Calculated properties

formula	symmetry	theory	result	expt.
1T-HfTe2	-	r2SCAN+D4	D_calc 7.62 g/cm^3; energy above the convex hull of competing phases -133 meV atom⁻¹; total DOS at the Fermi energy 0.10 per eV per atom	-
PdFe2MgO6	R3	DFT-r2SCAN	D_calc 5.48 g/cm^3; energy above the convex hull of competing phases 47 meV atom⁻¹; cohesive energy (E_coh) 4.78 eV/atom	-
MgHgCd2Te4	I-42m	r2SCAN+rVV10	D_calc 5.81 g/cm^3; energy above the convex hull of competing phases 7 meV atom⁻¹; cohesive energy (E_coh) 2.45 eV/atom	-
PdMn3S6	R-3	DFT-r2SCAN	D_calc 4.28 g/cm^3; energy above the convex hull of competing phases 57 meV atom⁻¹; cohesive energy (E_coh) 3.88 eV/atom; total DOS at the Fermi energy 0.23 per eV per atom	-
scheelite-type VLuO4	I41/a	DFT-r2SCAN	D_calc 7.09 g/cm^3; energy above the convex hull of competing phases 21 meV atom⁻¹; cohesive energy (E_coh) 6.62 eV/atom	VLuO4 (zircon-type, I41/amd): density 6.266 g/cm³ (single crystal, 296 K, X-ray density, single-crystal X-ray diffraction)
half-Heusler PtScSb	-	DFT-r2SCAN	D_calc 9.38 g/cm^3; energy above the convex hull of competing phases -265 meV atom⁻¹; cohesive energy (E_coh) 5.39 eV/atom	-
ZnCu2SiSe3S	Cm	DFT-r2SCAN	D_calc 5.02 g/cm^3; energy above the convex hull of competing phases 9 meV atom⁻¹; cohesive energy (E_coh) 3.59 eV/atom	-
Y2Ge	P-62m	r2SCAN+rVV10	D_calc 5.42 g/cm^3; energy above the convex hull of competing phases 38 meV atom⁻¹; cohesive energy (E_coh) 5.05 eV/atom; total DOS at the Fermi energy 0.32 per eV per atom	-
SnDy4Te3	I4/mmm	r2SCAN+rVV10	D_calc 8.28 g/cm^3; energy above the convex hull of competing phases -2 meV atom⁻¹; total DOS at the Fermi energy 0.37 per eV per atom	-
NiLi2SiO4	Pmn21	r2SCAN+U	D_calc 3.42 g/cm^3; energy above the convex hull of competing phases 34 meV atom⁻¹	-
Sc3GeN2	P-3m1	DFT-r2SCAN	D_calc 4.66 g/cm^3; energy above the convex hull of competing phases 57 meV atom⁻¹; cohesive energy (E_coh) 5.94 eV/atom; total DOS at the Fermi energy 0.17 per eV per atom	-
monoclinic MoY2O6	-	r2SCAN+U	D_calc 5.36 g/cm^3; energy above the convex hull of competing phases -47 meV atom⁻¹	-
HfTi2Sn	Cmcm	DFT-r2SCAN	D_calc 8.49 g/cm^3; energy above the convex hull of competing phases -11 meV atom⁻¹; cohesive energy (E_coh) 5.09 eV/atom; total DOS at the Fermi energy 0.36 per eV per atom	-
Co3MoTi4	P4/mmm	DFT-r2SCAN	D_calc 6.97 g/cm^3; energy above the convex hull of competing phases 14 meV atom⁻¹; cohesive energy (E_coh) 5.14 eV/atom; total DOS at the Fermi energy 0.43 per eV per atom	-
ZnBaSb2	Pnma	DFT-r2SCAN	D_calc 6.03 g/cm^3; energy above the convex hull of competing phases 1 meV atom⁻¹; cohesive energy (E_coh) 2.90 eV/atom; total DOS at the Fermi energy 0.076 per eV per atom	ZnBaSb2 (SrZnBi2 type, I4/mmm): density 6.12 g/cm³ (single crystal, X-ray density, X-ray diffraction)
AgMg2Sc2	I4/mmm	revTPSS	D_calc 3.77 g/cm^3; total DOS at the Fermi energy 0.83 per eV per atom	-